{"formula": "tetragonal intermetallic RhCu₄Zn₅(110) surface", "sg": "P4/mmm, tetragonal", "case": "6.3 Å film", "xc": "DFT-HSE06", "remark": "doubtful: the cells may differ in a second way, such as a distortion that only some of them made, so their differences needn't come from the stated change", "work function [eV]": 4.6}
{"formula": "Gd2AgZn", "sg": "P4/mmm", "case": "(110) surface, 7.6 Å film", "xc": "HISS", "work function [eV]": 3.4}
{"formula": "millerite (NiS)", "sg": "R3m, rhombohedral", "case": "(112̄0) surface, 9.4 Å film", "xc": "DFT-PBEsol", "work function [eV]": 5.3}
{"formula": "tetragonal intermetallic IrRhNi₂Al₄(110) surface", "sg": "P4/mmm, tetragonal", "case": "4.1 Å film", "xc": "DFT (LDA)", "work function [eV]": 4.9}
{"formula": "trigonal intermetallic Ti₂Rh₃Cu(101̄0) surface", "sg": "P3̄m1, trigonal", "case": "11.1 Å film", "xc": "DFT-PBEsol", "work function [eV]": 4.2}
{"formula": "orthorhombic intermetallic Ti₂AgAl₃(010) surface", "sg": "Cmmm, orthorhombic", "case": "6.2 Å film", "xc": "DFT-HSE06", "work function [eV]": 4.3}
{"formula": "Pt2Zn4AlSi", "sg": "P-6m2", "case": "(11-20) surface, 6.3 Å film", "xc": "DFT-r2SCAN", "work function [eV]": 4.8}
{"formula": "marcasite-type NiSe₂(100) surface", "case": "7.3 Å film", "xc": "DFT-HSE06", "work function [eV]": 5.1}
{"formula": "tetragonal intermetallic MnNi₃(100) surface", "sg": "I4/mmm, tetragonal", "case": "7.0 Å film", "xc": "DFT (LDA)", "remark": "not the ground state", "work function [eV]": 5.0}
{"formula": "intermetallic TiNi₅", "case": "(010)-oriented film, about 10 Å thick, with Pd for the outermost Ni", "xc": "DFT-PBEsol", "work function [eV]": 4.8}
{"formula": "ReOF2", "sg": "C2/m", "case": "sheet, 2 layers", "xc": "rVV10", "remark": "doubtful", "work function [eV]": 7.2}
{"formula": "orthorhombic MoNiSi (molybdenum nickel silicide)", "sg": "Pnma, orthorhombic", "case": "(001) surface, 10.4 Å film", "xc": "r2SCAN+SOC", "work function [eV]": 4.5}
{"formula": "TaWSe4", "sg": "Pmma", "case": "sheet, 2 layers", "xc": "DFT-r2SCAN", "work function [eV]": 5.5}
{"formula": "monoclinic Zr₃Ta₂C₅ (zirconium tantalum carbide)", "sg": "C2/m, monoclinic", "case": "(100) surface, 18.7 Å film", "xc": "r2SCAN+SOC", "work function [eV]": 4.7}
{"formula": "NbSn2", "sg": "I4/mmm", "case": "(001) surface, 18.5 Å film", "xc": "DFT-PBEsol", "work function [eV]": 3.9}
{"formula": "monoclinic Zr₂TaSe₆ (zirconium tantalum selenide)", "sg": "C2/m, monoclinic", "case": "isolated sheet, 2 layers", "xc": "DFT (LDA)", "work function [eV]": 5.3}
{"formula": "GdSi (gadolinium silicide)", "case": "(010)-oriented film, about 8 Å thick, with La for the outermost Gd", "xc": "DFT-PBEsol", "work function [eV]": 2.7}
{"formula": "rhombohedral intermetallic BaPt₃(112̄0) surface", "sg": "R3̄m, rhombohedral", "case": "9.1 Å film", "xc": "r2SCAN+SOC", "work function [eV]": 3.8}
{"formula": "tetragonal intermetallic HfTa₄Nb₅(101) surface", "sg": "P4/mmm, tetragonal", "case": "9.7 Å film", "xc": "rev-vdW-DF2", "work function [eV]": 3.9}
{"formula": "tetragonal intermetallic Rh₈Ni(001) surface", "sg": "I4/mmm, tetragonal", "case": "7.5 Å film", "xc": "DFT-PBEsol", "work function [eV]": 5.2}
{"formula": "tetragonal Ta₃TiC₄ (tantalum titanium carbide)", "sg": "I4/mmm, tetragonal", "case": "(100) surface, 6.6 Å film", "xc": "DFT-r2SCAN", "work function [eV]": 3.3}
{"formula": "Mn₂ZnC (manganese zinc carbide)", "case": "(112̄0)-oriented film, about 8 Å thick (on the ordered crystal's own axes), with Cu for the outermost Mn", "xc": "DFT-HSE06", "remark": "doubtful", "work function [eV]": 4.4}
{"formula": "intermetallic Rh₂AgSn₂", "case": "(100)-oriented film, about 11 Å thick (on the ordered crystal's own axes), with Co for the outermost Rh", "xc": "DFT-r2SCAN", "remark": "doubtful", "work function [eV]": 4.6}
{"formula": "cubic LiScIrSb (lithium scandium iridium antimonide)", "sg": "F4̄3m, cubic", "case": "(110) surface, 11.3 Å film", "xc": "DFT-r2SCAN", "work function [eV]": 2.6}
{"formula": "Y2TeS", "sg": "R3m", "case": "(11-20) surface, 4.0 Å film", "xc": "DFT-r2SCAN", "work function [eV]": 3.4}
{"formula": "rhombohedral intermetallic NiCu₃(112̄0) surface", "sg": "R3̄m, rhombohedral", "case": "6.2 Å film", "xc": "SOGGA", "work function [eV]": 4.5}
{"formula": "rhombohedral intermetallic Fe₅Al₂(0001) surface", "sg": "R3̄m, rhombohedral", "case": "11.6 Å film", "xc": "DFT-r2SCAN", "work function [eV]": 4.0}
{"formula": "tetragonal intermetallic BaPd₂Ag₄(100) surface", "sg": "I4/mmm, tetragonal", "case": "10.5 Å film", "xc": "SG4", "work function [eV]": 3.4}
{"formula": "tetragonal intermetallic SrY₄In₅(110) surface", "sg": "P4/mmm, tetragonal", "case": "10.6 Å film", "xc": "DFT-HSE06", "work function [eV]": 3.5}
{"formula": "Nb2B3", "sg": "Cmcm", "case": "(001) surface, 9.3 Å film", "xc": "DFT-HSE06", "work function [eV]": 4.1}
{"formula": "orthorhombic WMoGeSi₃(010) surface", "sg": "Cmcm, orthorhombic", "case": "4.0 Å film", "xc": "DFT-PBEsol", "work function [eV]": 4.5}
{"formula": "orthorhombic Sc₂NiAs (scandium nickel arsenide)", "sg": "Amm2, orthorhombic", "case": "(010) surface, 5.5 Å film", "xc": "DFT-HSE06", "work function [eV]": 4.0}